Simulation summary

gas-phase reaction SnMe3(SiCl3) → SnMe3 + SiCl3; a collision-limit estimate on r²SCAN-D4//PBE0-D3(BJ) (remark: not checked against measurements); log10 of an upper bound on the high-pressure rate constant in s⁻¹ (200 °C) -10.2; log10 of an upper bound on the high-pressure rate constant in s⁻¹ (300 °C) -5.0; log10 of an upper bound on the high-pressure rate constant in s⁻¹ (400 °C) -1.4
gas-phase reaction Li(triaz) → Li + triaz, triaz: 1,3-diisopropyltriazenido; a collision-limit estimate on ωB97M(2)//PBE0-D3(BJ) (remark: not checked against measurements); log10 of an upper bound on the high-pressure rate constant in s⁻¹ (200 °C) -23.3; log10 of an upper bound on the high-pressure rate constant in s⁻¹ (300 °C) -16.2; log10 of an upper bound on the high-pressure rate constant in s⁻¹ (400 °C) -11.3
gas-phase reaction MoCl5I → MoCl5 + I; a collision-limit estimate on ωB97M-V//PBE0-D3(BJ) (remark: not checked against measurements; unsure, as CCSD(T) disagrees; at the collision or kT/h limit); log10 of an upper bound on the high-pressure rate constant in s⁻¹ (200 °C) 13.0
gas-phase reaction Ti(NMe2)3(OEt) → Ti(NMe2)3 + OEt; a collision-limit estimate on CCSD(T)//PBE0-D3(BJ) (remark: not checked against measurements); log10 of an upper bound on the high-pressure rate constant in s⁻¹ (200 °C) -31.2; log10 of an upper bound on the high-pressure rate constant in s⁻¹ (300 °C) -22.3; log10 of an upper bound on the high-pressure rate constant in s⁻¹ (400 °C) -16.0
gas-phase reaction Cu(hfac)(N2) → Cu(hfac) + N2, hfac: hexafluoroacetylacetonato; a collision-limit estimate on ωB97M-V//PBE0-D3(BJ) (remark: not checked against measurements); log10 of an upper bound on the high-pressure rate constant in s⁻¹ (200 °C) 9.7; log10 of an upper bound on the high-pressure rate constant in s⁻¹ (300 °C) 11.0; log10 of an upper bound on the high-pressure rate constant in s⁻¹ (400 °C) 11.9
gas-phase reaction HfEt(NMe2)3 → HfEt(NMe2)2 + NMe2; a collision-limit estimate on CCSD(T)//PBE0-D3(BJ) (remark: not checked against measurements); log10 of an upper bound on the high-pressure rate constant in s⁻¹ (200 °C) -25.6; log10 of an upper bound on the high-pressure rate constant in s⁻¹ (300 °C) -17.6; log10 of an upper bound on the high-pressure rate constant in s⁻¹ (400 °C) -12.1
gas-phase reaction RhCp(CO)(thf) → RhCp(CO) + THF, thf: tetrahydrofuran; a collision-limit estimate on ωB97M(2)//PBE0-D3(BJ) (remark: not checked against measurements; a ground state's spin is unsure); log10 of an upper bound on the high-pressure rate constant in s⁻¹ (200 °C) 6.9; log10 of an upper bound on the high-pressure rate constant in s⁻¹ (300 °C) 9.0; log10 of an upper bound on the high-pressure rate constant in s⁻¹ (400 °C) 10.4
gas-phase reaction YCl2Br → YCl2 + Br; a collision-limit estimate on r²SCAN-D4//PBE0-D3(BJ) (remark: not checked against measurements); log10 of an upper bound on the high-pressure rate constant in s⁻¹ (200 °C) -33.5; log10 of an upper bound on the high-pressure rate constant in s⁻¹ (300 °C) -24.8; log10 of an upper bound on the high-pressure rate constant in s⁻¹ (400 °C) -18.7
gas-phase reaction InMe(OMe)2 → In(OMe)2 + Me; a collision-limit estimate on r²SCAN-D4//PBE0-D3(BJ) (remark: not checked against measurements); log10 of an upper bound on the high-pressure rate constant in s⁻¹ (200 °C) -7.2; log10 of an upper bound on the high-pressure rate constant in s⁻¹ (300 °C) -2.9; log10 of an upper bound on the high-pressure rate constant in s⁻¹ (400 °C) 0.1
the gas-phase reaction Zr(nBu)Cl3 → ZrCl3 + nBu; a collision-limit estimate on r²SCAN-D4//PBE0-D3(BJ) (remark: not checked against measurements); log10 of an upper bound on the high-pressure rate constant in s⁻¹ (200 °C) -9.7; log10 of an upper bound on the high-pressure rate constant in s⁻¹ (300 °C) -4.6; log10 of an upper bound on the high-pressure rate constant in s⁻¹ (400 °C) -1.0
gas-phase reaction TaF4Br → TaF3Br + F; a collision-limit estimate on CCSD(T)//PBE0-D3(BJ) (remark: not checked against measurements); log10 of an upper bound on the high-pressure rate constant in s⁻¹ (200 °C) -45.2; log10 of an upper bound on the high-pressure rate constant in s⁻¹ (300 °C) -34.2; log10 of an upper bound on the high-pressure rate constant in s⁻¹ (400 °C) -26.5
the gas-phase reaction Hf(SiCl3)(NMe2)3 → Hf(NMe2)3 + SiCl3; a collision-limit estimate on ωB97M-V//PBE0-D3(BJ) (remark: not checked against measurements); log10 of an upper bound on the high-pressure rate constant in s⁻¹ (200 °C) -18.5; log10 of an upper bound on the high-pressure rate constant in s⁻¹ (300 °C) -11.8; log10 of an upper bound on the high-pressure rate constant in s⁻¹ (400 °C) -7.1
gas-phase reaction PCl2(OiPr) → PCl2 + OiPr; a collision-limit estimate on CCSD(T)//PBE0-D3(BJ) (remark: not checked against measurements); log10 of an upper bound on the high-pressure rate constant in s⁻¹ (200 °C) -21.7; log10 of an upper bound on the high-pressure rate constant in s⁻¹ (300 °C) -14.4; log10 of an upper bound on the high-pressure rate constant in s⁻¹ (400 °C) -9.3
the gas-phase reaction InMe2(dmae) → InMe2 + dmae, dmae: 2-dimethylaminoethoxo; a collision-limit estimate on ωB97M-V//PBE0-D3(BJ) (remark: not checked against measurements); log10 of an upper bound on the high-pressure rate constant in s⁻¹ (200 °C) -23.2; log10 of an upper bound on the high-pressure rate constant in s⁻¹ (300 °C) -15.6; log10 of an upper bound on the high-pressure rate constant in s⁻¹ (400 °C) -10.2
gas-phase reaction Ru(mmp)2 → Ru(mmp) + mmp, mmp: 1-methoxy-2-methyl-2-propoxo; a collision-limit estimate on r²SCAN-D4//PBE0-D3(BJ) (remark: not checked against measurements); log10 of an upper bound on the high-pressure rate constant in s⁻¹ (200 °C) -24.6; log10 of an upper bound on the high-pressure rate constant in s⁻¹ (300 °C) -16.5; log10 of an upper bound on the high-pressure rate constant in s⁻¹ (400 °C) -10.7
gas-phase reaction AlMe2(SiH3) → AlMe2 + SiH3; a collision-limit estimate on CCSD(T)//PBE0-D3(BJ) (remark: not checked against measurements); log10 of an upper bound on the high-pressure rate constant in s⁻¹ (200 °C) -15.6; log10 of an upper bound on the high-pressure rate constant in s⁻¹ (300 °C) -10.0; log10 of an upper bound on the high-pressure rate constant in s⁻¹ (400 °C) -6.0